DFT results

gaseous SbH2(OSiMe3), name: dihydrido(trimethylsiloxo)antimony
functional: ωB97M-V//ωB97X-D3(BJ)
adiabatic minus vertical energy of the cation (relaxed cation is a loose complex of fragments): -1.17 eV

(3NH2 + NH3)/AlN(0001) with one adsorbate on each top-layer Al, O atom (in CO2; bonded to C, and to Al of the surface) of reacted CO2 (turned into CH2NO2 (with NH2 from the slab, on Al)), surface coverage 1.00 nm⁻²
functional: HSE06 ΔSCF on r2SCAN+rVV10 geometries
remark: its lab check passed, but had no case like this; the slab has an unscreened polarization field; the slab's own field lowers the top's lines by roughly 0.55 eV against the substrate's; other products may be lower
O 1s core-level binding energy (CLBE, from the surface's pre-adsorption vacuum level, aligned to one measured peak): 536.07 eV

4H-SiC in P63mc, Re on Si's site, 4H polytype, hexagonal (h) Si site, charge +1, 2 unpaired electrons
functional: r2SCAN + T-matrix
remark: not checked against measurements; the defect's scattering is probably a little low; a charged defect's resonance can depend on the cell's size; leaves out scattering by the defect's spin or reorientation
lowest phonon scattering resonance frequency (sharp or broad) from phase-shift analysis: 3.8 THz

Ni2Al3 in P-3m1, Fe migration by the vacancy mechanism, on Al's site, paired with a vacancy of Al
functional: PBEsol on r2SCAN geometries
remark: the same calculation in r2SCAN missed its lab check
diffusion activation energy at constant vacancy concentration: 0.86 eV

N_O defect near the Al2O3-on-GaN(0001) interface, a-Al2O3 on Ga-face GaN(0001), interface 1, 1.1 Å into the a-Al2O3, 2 Al + 1 Ga neighbours
functional: DFT-r2SCAN
remark: one site in one model; a metastable level in HSE06; the glass itself may hold the carrier; includes a wider rearrangement of the stack; its depth differs with its charge; the same calculation in HSE06 missed its lab check
+2/+1 trap level above the GaN valence band edge: 0.30 eV

the reaction SiH2N(CH3)2* → SiHN(CH3)2* + H* on Mo/Si-terminated tetragonal MoSi2(110)
functional: rev-vdW-DF2
remark: this method missed its lab check
activation energy (Ea) relative to the adsorbed reactant state: 0.35 eV

gaseous In(C2H5)3
functional: ωB97X-D3(BJ)
permanent dipole moment: 0.01 D

reaction 1/2 Ni(s) + CH3CH2I(g) → 1/2 NiI2(s) + 3/4 C(s) + 5/4 CH4(g)
functional: optB88-vdW//rev-vdW-DF2
remark: not checked against measurements
reaction energy (electronic): -1.18 eV
reaction free energy at 200 °C with each gas at 1 bar: -1.21 eV
reaction free energy at 300 °C with each gas at 1 bar: -1.21 eV
reaction free energy at 400 °C with each gas at 1 bar: -1.20 eV